Relaxed structures from a DFT study of interstitial Ta in Al7BN8 (Cm)

They can include metastable forms and reference structures, such as a clean host or a free molecule. Learned potentials proposed many of the starting structures, and made any amorphous part.

A periodic cell (Al105B15N120Ta, charge +5), relaxed in r2SCAN:
241
Lattice="9.7746 -9.1373 5.2844 -9.7746 -9.1373 -5.2844 4.8652 -9.1373 -10.5552" pbc="T T T"
N -1.827 -19.826 -13.244
Al -4.853 -16.642 -13.154
Al 0.101 -16.717 -13.12
Al 0.088 -13.665 -13.136
N -1.83 -16.766 -12.999
N 0.773 -21.315 -12.3
N 0.633 -18.258 -12.279
N -4.239 -15.169 -12.281
N 0.829 -15.197 -12.272
N -3.945 -18.025 -12.178
Al -2.41 -15.089 -12.243
B -2.462 -17.709 -11.982
N 2.944 -21.309 -10.689
N 2.994 -15.213 -10.66
N -1.928 -12.179 -10.684
N -1.891 -18.156 -10.645
Al -4.908 -15.21 -10.568
Al -0.062 -12.175 -10.565
N 3.131 -24.354 -10.55
Al 0.17 -21.314 -10.509
N 3.129 -18.256 -10.539
Al 0.018 -18.236 -10.547
N -1.788 -15.199 -10.519
Al 0.068 -15.233 -10.543
Al 4.888 -15.203 -10.539
N 3.16 -12.163 -10.364
Al 2.343 -10.509 -9.823
Al 2.485 -22.87 -9.652
Al 2.486 -19.747 -9.65
Al 2.331 -13.762 -9.724
N -4.284 -13.722 -9.66
N 5.506 -25.936 -9.617
N 5.486 -22.814 -9.641
N 5.482 -19.817 -9.641
N 0.596 -19.744 -9.645
Al 2.487 -16.781 -9.649
N -4.297 -16.705 -9.622
N 0.614 -16.741 -9.63
N 5.505 -16.699 -9.621
Al -2.424 -16.638 -9.558
Al -2.421 -13.708 -9.642
N 0.527 -13.675 -9.625
N 5.6 -13.683 -9.592
N 0.55 -10.679 -9.628
N 5.639 -10.683 -9.611
Ta 4.057 -12.04 -8.529
N 3.159 -10.479 -8.06
Al 4.929 -22.817 -7.87
Al 0.06 -19.8 -7.864
Al 4.93 -19.803 -7.869
Al 4.926 -16.835 -7.871
Al 0.066 -16.744 -7.852
Al -4.803 -13.707 -7.897
N 7.93 -13.664 -7.949
N -6.714 -10.783 -7.867
Al -4.8 -10.66 -7.894
N 3.019 -22.95 -7.815
N 7.943 -22.668 -7.804
N 7.942 -19.956 -7.804
N 3.018 -19.658 -7.81
N 3.04 -16.866 -7.817
Al 9.864 -16.775 -7.839
N -1.848 -16.61 -7.766
Al 6.064 -13.911 -7.816
N -1.883 -13.833 -7.793
Al -0.01 -13.758 -7.849
N 2.903 -13.498 -7.752
Al 0.05 -10.651 -7.834
N -1.846 -10.55 -7.788
Al 6.102 -10.393 -7.822
N 3.033 -7.426 -7.817
N 7.932 -16.717 -7.718
B -7.248 -12.186 -7.252
N 5.632 -12.151 -7.091
N 0.642 -21.317 -7.02
Al 2.479 -21.311 -7.005
N 5.706 -21.311 -7.03
B 7.334 -21.312 -7.019
Al 7.363 -18.396 -6.958
N 0.818 -18.269 -7.025
B 2.437 -18.297 -7
N 5.533 -18.312 -6.996
N 10.598 -18.287 -6.991
Al 2.486 -15.293 -6.969
N -4.07 -15.237 -7.034
B -2.45 -15.236 -6.99
N 0.655 -15.227 -6.985
N 10.402 -15.235 -6.998
N -4.237 -12.184 -7.04
Al -2.404 -12.185 -6.988
Al 7.651 -12.171 -6.956
N 0.678 -9.157 -6.992
N -4.055 -9.135 -7.034
B -2.432 -9.134 -6.987
Al 2.509 -9.035 -7.01
N 10.481 -21.313 -6.942
N 5.812 -15.437 -6.901
N 0.752 -12.236 -6.938
B 7.306 -15.759 -6.711
B 2.184 -12.531 -6.705
N 12.778 -18.217 -5.464
N -6.819 -12.193 -5.541
N 2.976 -18.266 -5.424
N 7.882 -15.339 -5.365
N -1.937 -15.228 -5.393
N 2.931 -12.239 -5.422
N -1.926 -9.135 -5.39
N 2.973 -6.101 -5.425
N 3.131 -21.318 -5.288
Al 5.005 -21.317 -5.279
Al 0.117 -18.27 -5.274
Al 4.872 -18.29 -5.28
Al 9.834 -18.259 -5.258
Al 9.792 -15.258 -5.264
Al -0.034 -15.239 -5.266
N 3.122 -15.226 -5.262
Al -4.822 -12.188 -5.339
Al 4.872 -12.196 -5.314
N 3.122 -9.161 -5.29
Al -9.744 -9.148 -5.28
N -6.587 -9.066 -5.305
Al -4.703 -9.08 -5.288
Al -0.021 -9.134 -5.275
Al 0.123 -6.095 -5.277
N 7.984 -18.299 -5.234
Al 4.978 -15.261 -5.205
N -1.826 -12.185 -5.243
Al 0.024 -12.188 -5.178
N 8.042 -12.179 -5.221
Al 4.974 -9.108 -5.212
Al -6.964 -10.625 -4.515
N 0.613 -19.815 -4.396
Al 2.489 -19.824 -4.424
N 5.498 -19.778 -4.371
Al -2.394 -16.8 -4.37
N 0.604 -16.729 -4.359
Al 2.48 -16.736 -4.374
Al 12.266 -16.688 -4.375
N -4.336 -13.696 -4.389
Al -2.423 -13.688 -4.362
N 5.501 -13.68 -4.405
Al 7.386 -13.697 -4.351
N 10.369 -13.748 -4.363
N -4.332 -10.674 -4.394
Al -2.417 -10.677 -4.365
N 5.487 -10.696 -4.413
Al 7.376 -10.665 -4.352
N 0.58 -10.639 -4.355
Al 2.447 -10.622 -4.367
Al -7.253 -7.607 -4.362
Al -2.382 -7.561 -4.358
N 0.603 -7.64 -4.362
Al 2.481 -7.647 -4.387
N 0.611 -4.55 -4.395
Al 2.489 -4.543 -4.428
Al 7.364 -19.791 -4.348
Al 7.356 -16.859 -4.275
N 5.485 -16.798 -4.335
N 10.392 -16.753 -4.349
Al 2.453 -13.793 -4.301
N 0.582 -13.739 -4.342
N -4.27 -7.559 -4.346
Al 0.077 -16.768 -2.577
Al 9.85 -16.77 -2.569
Al 4.944 -16.736 -2.567
Al -4.784 -13.72 -2.59
Al 0.047 -13.699 -2.558
Al 4.964 -13.713 -2.586
Al 9.838 -13.7 -2.579
Al 0.053 -10.664 -2.567
Al 4.95 -10.656 -2.595
Al -4.773 -10.634 -2.594
Al 0.08 -7.592 -2.576
Al 4.934 -7.634 -2.571
Al 0.075 -4.601 -2.633
N 3.058 -4.447 -2.586
N -1.847 -16.877 -2.535
N 7.937 -16.897 -2.48
N 3.034 -16.616 -2.538
N 3.044 -13.834 -2.514
N -1.879 -13.573 -2.527
N 7.919 -13.593 -2.531
N -1.877 -10.778 -2.527
N 7.916 -10.771 -2.533
N 3.032 -10.543 -2.55
N 3.026 -7.754 -2.546
N -1.843 -7.461 -2.51
N -1.825 -4.682 -2.501
N 0.883 -3.045 -1.916
N 5.709 -12.181 -1.756
N 0.679 -18.293 -1.709
Al 2.515 -18.258 -1.744
Al -2.385 -15.227 -1.712
N 0.824 -15.234 -1.734
B 2.452 -15.229 -1.714
N 5.546 -15.224 -1.721
Al 7.387 -15.229 -1.688
N 10.589 -15.232 -1.746
B 12.219 -15.201 -1.733
B -2.433 -12.176 -1.72
N 0.646 -12.181 -1.722
Al 2.491 -12.18 -1.706
B 7.333 -12.182 -1.723
Al -2.38 -9.121 -1.704
N 0.82 -9.131 -1.74
B 2.444 -9.139 -1.733
N 5.536 -9.147 -1.727
Al 7.377 -9.14 -1.692
B -2.415 -6.082 -1.737
N 0.673 -6.067 -1.701
Al 2.51 -6.11 -1.748
Al -2.315 -3.042 -1.683
N 2.988 -15.216 -0.114
N 7.867 -12.182 -0.138
N 2.983 -9.152 -0.125
Al 0.899 -3.056 -0.14
Al 0.146 -15.228 0.02
Al 4.891 -15.2 0.001
N 8.024 -15.22 0.032
Al -0.007 -12.178 -0.003
N 3.146 -12.179 0.006
Al 5.021 -12.181 0.012
Al 9.765 -12.182 -0.02
Al 4.884 -9.166 -0.004
Al 0.144 -9.128 0.018
N 8.019 -9.143 0.027
N 3.181 -6.162 -0.023
Al 5.062 -6.148 -0.005
Al 2.794 -4.616 0.782
Al 2.504 -13.654 0.906
N 5.515 -13.716 0.928
Al 7.391 -13.723 0.909
Al 2.501 -10.706 0.905
N 5.515 -10.646 0.926
Al 7.39 -10.641 0.908
N 5.493 -7.669 0.934
Al 2.516 -7.62 0.915
Al 5 -10.685 2.702
Al 9.85 -10.626 2.65
N 7.952 -10.546 2.773
B 7.366 -9.094 3.539

A periodic cell (Al105B15N120Ta, charge +5), relaxed in r2SCAN with forces of up to 0.10 eV/Å left:
241
Lattice="9.7746 -9.1373 5.2844 -9.7746 -9.1373 -5.2844 4.8652 -9.1373 -10.5552" pbc="T T T"
Al 0.026 -22.844 -13.154
Al 0.026 -19.799 -13.154
N -1.888 -19.686 -13.097
N -1.863 -16.96 -13.098
Al -4.849 -16.799 -13.136
Al 0.05 -16.827 -13.141
N 0.783 -21.321 -12.314
B -2.454 -18.328 -12.304
N 0.643 -18.312 -12.265
Al -2.394 -15.401 -12.253
N -4.23 -15.28 -12.262
N 0.819 -15.309 -12.264
N 2.893 -21.321 -10.677
N -1.939 -18.285 -10.694
N 2.962 -15.268 -10.675
Al 0.071 -21.321 -10.555
Al -0.052 -18.293 -10.564
N 3.151 -24.314 -10.517
N 3.151 -18.328 -10.518
Al -4.929 -15.262 -10.539
Al 0.118 -15.27 -10.516
N -1.767 -15.232 -10.541
N 3.039 -12.184 -10.543
N -1.846 -12.181 -10.387
Al 0.128 -12.183 -10.386
Al 2.398 -22.867 -9.651
Al 2.397 -19.775 -9.651
N -4.283 -13.731 -9.668
N 5.488 -25.878 -9.626
N 0.555 -19.782 -9.638
Al -2.412 -16.753 -9.641
N 0.596 -16.814 -9.634
Al 2.471 -16.815 -9.636
N 5.488 -16.764 -9.626
N -4.289 -16.732 -9.646
N 0.621 -13.735 -9.61
Al 2.505 -13.711 -9.625
N 5.442 -13.736 -9.646
Al 2.505 -10.656 -9.626
N 0.621 -10.632 -9.61
N 5.442 -10.631 -9.646
N 5.53 -22.605 -9.538
N 5.53 -20.035 -9.538
Al -2.413 -13.831 -9.53
B 5.683 -21.32 -8.822
N 8.042 -23.018 -7.96
N 8.042 -19.619 -7.962
Al 0.025 -19.808 -7.858
Al 0.044 -16.747 -7.859
Al 4.925 -16.706 -7.852
Al 9.825 -16.677 -7.857
Al -4.854 -13.701 -7.851
Al 4.926 -13.683 -7.858
Al -4.854 -10.664 -7.851
Al 4.926 -10.685 -7.858
Al 4.759 -23.059 -7.795
N 2.953 -22.962 -7.816
N 2.953 -19.68 -7.816
Al 4.759 -19.582 -7.795
N 3.016 -16.888 -7.796
N -1.865 -16.625 -7.808
N 7.912 -16.544 -7.814
N -1.858 -13.855 -7.752
N 7.887 -13.819 -7.813
Al 0.065 -13.736 -7.824
N 3.017 -13.584 -7.797
N -6.763 -10.788 -7.83
N 3.017 -10.783 -7.797
Al 0.065 -10.632 -7.825
N -1.858 -10.511 -7.751
N 3.016 -7.479 -7.796
N 5.646 -21.32 -7.325
N 0.611 -21.32 -6.995
Al 2.427 -21.32 -6.989
Ta 7.821 -21.317 -7.019
N 10.129 -21.319 -6.99
N 0.791 -18.271 -7.008
B 2.379 -18.224 -6.976
N 5.545 -18.223 -6.978
N 10.593 -18.195 -6.979
Al 7.38 -18.101 -6.968
N -4.088 -15.229 -7.029
B -2.445 -15.233 -6.977
N 0.644 -15.249 -6.992
Al 2.478 -15.226 -6.98
N 5.684 -15.207 -7.023
B 7.32 -15.176 -7.019
N 10.418 -15.193 -6.979
B -7.355 -12.183 -7.01
N -4.25 -12.183 -7.02
Al -2.406 -12.183 -6.966
N 0.8 -12.184 -7.027
B 2.435 -12.184 -6.995
N 5.515 -12.184 -7.001
Al 7.348 -12.184 -6.989
N 5.684 -9.16 -7.023
N -4.089 -9.137 -7.029
B -2.445 -9.132 -6.977
N 0.644 -9.118 -6.992
Al 2.478 -9.141 -6.98
N 2.95 -18.278 -5.41
N 12.736 -18.236 -5.39
N -1.931 -15.232 -5.396
N 7.836 -15.219 -5.409
N -6.822 -12.183 -5.435
N 2.958 -12.183 -5.413
N -1.931 -9.134 -5.396
N 2.95 -6.088 -5.409
N 3.092 -21.32 -5.274
Al 0.093 -18.262 -5.257
N 8.008 -18.271 -5.257
Al 4.846 -18.242 -5.255
Al -0.03 -15.237 -5.287
N 3.123 -15.239 -5.264
Al 4.996 -15.219 -5.264
Al 9.723 -15.211 -5.279
Al -4.917 -12.183 -5.295
N -1.765 -12.183 -5.253
Al 0.11 -12.183 -5.271
Al 4.859 -12.184 -5.288
N 7.986 -12.184 -5.27
N -6.66 -9.158 -5.284
Al -4.779 -9.153 -5.273
Al -0.031 -9.13 -5.287
N 3.123 -9.128 -5.264
Al 4.996 -9.148 -5.264
Al 0.092 -6.104 -5.257
Al 9.893 -18.233 -5.231
Al 4.908 -21.321 -5.137
N 0.558 -19.821 -4.36
Al 2.431 -19.818 -4.367
N 5.491 -19.773 -4.383
Al -2.407 -16.771 -4.366
N 5.485 -16.772 -4.361
Al 7.363 -16.751 -4.356
N 0.588 -16.723 -4.355
Al 2.464 -16.711 -4.375
Al 12.247 -16.689 -4.351
N -4.294 -13.675 -4.372
Al -2.417 -13.672 -4.379
N 0.604 -13.737 -4.39
Al 2.486 -13.741 -4.394
N 5.477 -13.679 -4.373
Al 7.352 -13.666 -4.375
N 10.33 -13.722 -4.353
N -4.294 -10.692 -4.372
Al -2.416 -10.694 -4.379
N 5.477 -10.688 -4.373
Al 7.352 -10.7 -4.375
Al -7.306 -10.643 -4.388
N 0.605 -10.629 -4.39
Al 2.486 -10.626 -4.394
Al -7.268 -7.684 -4.383
Al 2.463 -7.656 -4.375
N -4.293 -7.603 -4.36
Al -2.407 -7.595 -4.365
N 0.587 -7.644 -4.355
N 0.557 -4.545 -4.36
Al 2.431 -4.548 -4.367
N 10.371 -16.69 -4.349
Al 7.361 -19.671 -4.245
Al 0.055 -16.762 -2.587
Al 9.819 -16.757 -2.574
Al 4.938 -16.742 -2.589
Al 0.062 -13.706 -2.643
Al 4.952 -13.724 -2.606
Al 9.8 -13.695 -2.574
Al 0.062 -10.661 -2.643
Al 4.952 -10.643 -2.606
Al 0.055 -7.604 -2.588
Al 4.938 -7.624 -2.59
Al -4.614 -4.708 -2.645
Al 0.026 -4.579 -2.579
N -1.859 -16.864 -2.507
N 7.91 -16.878 -2.523
N 3.012 -16.624 -2.538
N 3.03 -13.843 -2.536
N -1.852 -13.566 -2.53
N 7.895 -13.578 -2.526
N -1.852 -10.801 -2.53
N 7.895 -10.789 -2.526
N 3.03 -10.524 -2.535
N 3.012 -7.742 -2.538
N -1.859 -7.503 -2.506
N -1.94 -4.68 -2.531
N 3.011 -4.441 -2.545
B 2.463 -15.251 -1.775
B -2.488 -12.184 -1.781
N 0.673 -12.183 -1.784
Al 2.52 -12.183 -1.759
N 5.695 -12.183 -1.775
B 7.325 -12.183 -1.76
B 2.463 -9.116 -1.776
N 0.627 -18.274 -1.723
Al 2.472 -18.28 -1.721
B 12.153 -15.279 -1.691
Al -2.387 -15.2 -1.704
N 0.813 -15.206 -1.74
N 5.533 -15.235 -1.739
Al 7.372 -15.232 -1.716
N 10.566 -15.233 -1.723
Al -2.388 -9.167 -1.704
N 0.813 -9.16 -1.74
N 5.533 -9.131 -1.739
Al 7.371 -9.134 -1.716
B -2.433 -6.176 -1.691
N 0.627 -6.093 -1.723
Al 2.472 -6.086 -1.721
Al -2.419 -3.045 -1.71
N 0.771 -3.046 -1.744
N 2.978 -15.277 -0.178
Al -0.171 -12.183 -0.233
N 2.978 -9.089 -0.178
N 7.837 -12.183 -0.134
Al -0.007 -18.262 -0.003
Al 0.131 -15.258 -0.019
Al 4.905 -15.272 -0.036
N 7.999 -15.249 0.017
N 3.166 -12.183 0.004
Al 5.078 -12.183 -0.03
Al 9.729 -12.183 0
Al 0.13 -9.108 -0.02
Al 4.905 -9.093 -0.036
N 7.999 -9.117 0.017
Al -0.008 -6.105 -0.003
N 3.115 -6.072 0
Al 4.995 -6.076 0.011
Al 0.093 -3.046 0.012
Al 2.654 -13.754 0.774
Al 2.654 -10.611 0.773
N 5.509 -13.745 0.864
Al 7.402 -13.742 0.867
N 5.509 -10.621 0.864
Al 7.401 -10.624 0.867
N 5.481 -7.626 0.925
Al 2.507 -7.545 0.901
Al 2.469 -4.586 0.896
Al 5.16 -10.52 2.638
Al 9.801 -10.651 2.705
N 7.835 -10.548 2.754
B 7.342 -9.054 3.593

A periodic cell (Al105B15N120Ta, charge +3), relaxed in r2SCAN with forces of up to 0.16 eV/Å left:
241
Lattice="9.7746 -9.1373 5.2844 -9.7746 -9.1373 -5.2844 4.8652 -9.1373 -10.5552" pbc="T T T"
Al 0.033 -22.844 -13.149
Al 0.033 -19.798 -13.149
N -1.882 -19.69 -13.09
N -1.866 -16.967 -13.088
Al -4.849 -16.784 -13.136
Al 0.052 -16.816 -13.14
N 0.787 -21.321 -12.303
B -2.455 -18.318 -12.298
N 0.646 -18.306 -12.264
Al -2.396 -15.393 -12.257
N -4.24 -15.26 -12.269
N 0.838 -15.307 -12.266
N 2.904 -21.321 -10.671
N -1.94 -18.283 -10.689
N 2.97 -15.259 -10.671
Al 4.865 -27.396 -10.552
Al -0.05 -18.285 -10.562
Al 4.864 -15.246 -10.552
N 3.149 -24.325 -10.516
Al 0.07 -21.321 -10.55
N 3.148 -18.317 -10.516
Al -4.929 -15.253 -10.543
Al 0.109 -15.255 -10.525
N -1.777 -15.233 -10.539
N 3.059 -12.183 -10.55
N -1.892 -12.183 -10.439
Al 0.029 -12.183 -10.445
Al 2.401 -22.874 -9.655
Al 2.4 -19.768 -9.655
N -4.304 -13.727 -9.672
N 5.489 -25.878 -9.623
N 0.553 -19.779 -9.639
N 0.593 -16.801 -9.636
Al 2.473 -16.806 -9.639
N 5.489 -16.763 -9.623
N -4.296 -16.732 -9.646
Al -2.417 -16.74 -9.64
Al -2.427 -13.788 -9.568
N 0.607 -13.712 -9.629
Al 2.488 -13.697 -9.639
N 5.453 -13.735 -9.642
N 0.608 -10.654 -9.629
Al 2.488 -10.67 -9.639
N 5.453 -10.632 -9.643
N 5.519 -22.65 -9.518
N 5.519 -19.992 -9.518
B 5.987 -21.32 -8.683
N 8.111 -23.092 -7.972
N 8.111 -19.549 -7.972
Al 0.028 -19.804 -7.857
Al 0.04 -16.738 -7.859
Al 4.925 -16.72 -7.852
Al 9.827 -16.688 -7.856
Al -4.851 -13.692 -7.867
Al 4.925 -13.686 -7.859
Al -4.851 -10.674 -7.868
Al 4.925 -10.681 -7.859
N 2.927 -22.981 -7.809
Al 4.744 -23.015 -7.805
N 2.927 -19.66 -7.809
Al 4.743 -19.626 -7.805
N 3.013 -16.881 -7.798
N -1.87 -16.625 -7.807
N 7.909 -16.537 -7.804
N -1.868 -13.853 -7.768
N 7.893 -13.814 -7.806
Al 0.053 -13.728 -7.844
N 3.014 -13.582 -7.804
N -6.765 -10.786 -7.819
N 3.014 -10.785 -7.804
Al 0.053 -10.638 -7.845
N -1.868 -10.513 -7.768
N 3.013 -7.485 -7.797
N 5.498 -21.321 -7.166
Ta 7.709 -21.321 -7.208
N 0.613 -21.32 -6.999
Al 2.431 -21.32 -6.978
N 10.197 -21.32 -7.017
N 0.782 -18.264 -7.009
B 2.381 -18.244 -6.985
N 5.534 -18.244 -6.985
N 10.612 -18.197 -6.981
Al 7.378 -18.111 -6.973
N -4.09 -15.225 -7.032
B -2.452 -15.23 -6.99
N 0.637 -15.237 -6.993
Al 2.474 -15.224 -6.983
N 5.682 -15.212 -7.02
B 7.32 -15.186 -7.014
N 10.42 -15.198 -6.979
B -7.347 -12.183 -7.008
N -4.251 -12.183 -7.015
Al -2.409 -12.183 -6.979
N 0.795 -12.183 -7.028
B 2.429 -12.183 -7.005
N 5.514 -12.183 -7.001
Al 7.349 -12.184 -6.985
N 5.682 -9.155 -7.02
N -4.09 -9.141 -7.032
B -2.452 -9.137 -6.99
N 0.638 -9.129 -6.993
Al 2.474 -9.143 -6.983
N 2.947 -18.275 -5.407
N 12.745 -18.245 -5.387
N -1.931 -15.232 -5.396
N 7.835 -15.221 -5.404
N -6.818 -12.183 -5.421
N 2.957 -12.183 -5.415
N -1.931 -9.135 -5.396
N 2.947 -6.092 -5.407
N 3.083 -21.321 -5.263
Al 0.103 -18.257 -5.253
Al 4.845 -18.25 -5.259
N 7.998 -18.271 -5.255
Al -0.031 -15.228 -5.281
N 3.119 -15.231 -5.266
Al 4.992 -15.219 -5.262
Al 9.725 -15.219 -5.278
Al -4.914 -12.183 -5.293
N -1.767 -12.183 -5.26
Al 0.108 -12.183 -5.269
Al 4.857 -12.183 -5.287
N 7.983 -12.184 -5.262
N -6.656 -9.148 -5.276
Al -4.776 -9.148 -5.273
Al -0.031 -9.138 -5.281
N 3.119 -9.135 -5.266
Al 4.993 -9.147 -5.262
Al 0.104 -6.109 -5.252
Al 4.935 -21.32 -5.237
Al 9.883 -18.249 -5.24
N 0.566 -19.817 -4.355
Al 2.445 -19.823 -4.364
N 5.47 -19.776 -4.388
Al -2.405 -16.776 -4.365
N 5.479 -16.771 -4.362
Al 7.358 -16.764 -4.355
N 0.594 -16.715 -4.351
Al 2.469 -16.709 -4.372
N 10.368 -16.703 -4.351
Al 12.248 -16.698 -4.355
N -4.292 -13.677 -4.369
Al -2.413 -13.672 -4.377
N 0.6 -13.73 -4.372
Al 2.482 -13.737 -4.387
N 5.475 -13.678 -4.369
Al 7.351 -13.67 -4.37
N 10.328 -13.725 -4.355
N -4.292 -10.689 -4.369
Al -2.413 -10.695 -4.377
N 5.475 -10.688 -4.37
Al 7.351 -10.696 -4.371
Al -7.298 -10.637 -4.381
N 0.6 -10.636 -4.372
Al 2.482 -10.63 -4.387
Al -7.266 -7.664 -4.381
N 0.594 -7.652 -4.351
Al 2.469 -7.658 -4.372
N -4.293 -7.596 -4.362
Al -2.405 -7.591 -4.365
N 0.566 -4.55 -4.355
Al 2.446 -4.543 -4.363
Al 7.347 -19.716 -4.283
Al 0.066 -16.752 -2.577
Al 9.815 -16.765 -2.575
Al 4.935 -16.743 -2.586
Al 0.061 -13.694 -2.611
Al 4.949 -13.72 -2.598
Al 9.803 -13.699 -2.572
Al 0.061 -10.674 -2.611
Al 4.949 -10.646 -2.598
Al 0.066 -7.615 -2.577
Al 4.935 -7.623 -2.586
Al -4.612 -4.702 -2.648
Al 0.034 -4.58 -2.573
N -1.847 -16.857 -2.511
N 7.905 -16.879 -2.522
N 3.015 -16.626 -2.535
N 3.027 -13.836 -2.54
N -1.854 -13.567 -2.528
N 7.9 -13.583 -2.526
N -1.854 -10.8 -2.528
N 7.899 -10.783 -2.526
N 3.027 -10.531 -2.54
N 3.014 -7.741 -2.535
N -1.847 -7.51 -2.511
N -1.917 -4.689 -2.522
N 3.01 -4.443 -2.535
B -2.47 -12.183 -1.759
N 5.709 -12.183 -1.774
B 7.328 -12.183 -1.753
N 0.635 -18.271 -1.719
Al 2.479 -18.277 -1.715
B 12.156 -15.26 -1.7
Al -2.381 -15.204 -1.701
N 0.814 -15.2 -1.721
B 2.457 -15.235 -1.75
N 5.531 -15.234 -1.736
Al 7.37 -15.234 -1.71
N 10.557 -15.24 -1.725
N 0.663 -12.184 -1.725
Al 2.516 -12.183 -1.744
Al -2.381 -9.162 -1.701
N 0.814 -9.166 -1.721
B 2.457 -9.131 -1.75
N 5.531 -9.132 -1.736
Al 7.37 -9.132 -1.71
B -2.422 -6.16 -1.693
N 0.635 -6.096 -1.719
Al 2.478 -6.089 -1.715
Al -2.44 -3.046 -1.709
N 0.787 -3.046 -1.741
N 2.975 -15.25 -0.171
N 2.975 -9.116 -0.171
Al -0.13 -12.184 -0.115
N 7.861 -12.183 -0.139
Al 4.894 -15.25 -0.027
Al 0.147 -15.218 0.022
N 8.012 -15.25 0.017
N 3.205 -12.183 -0.025
Al 5.091 -12.183 -0.021
Al 9.747 -12.183 0.003
Al 0.146 -9.149 0.022
Al 4.894 -9.116 -0.027
N 8.012 -9.117 0.016
N 3.119 -6.081 0.009
Al 4.999 -6.081 0.011
Al 0.098 -3.047 0.013
Al 2.601 -13.71 0.815
Al 2.6 -10.656 0.815
N 5.547 -13.744 0.861
Al 7.419 -13.741 0.872
N 5.548 -10.622 0.861
Al 7.42 -10.625 0.873
Al 2.509 -7.566 0.903
N 5.481 -7.633 0.922
Al 2.476 -4.593 0.903
Al 5.163 -10.527 2.637
Al 9.808 -10.649 2.712
N 7.858 -10.54 2.763
B 7.352 -9.069 3.591
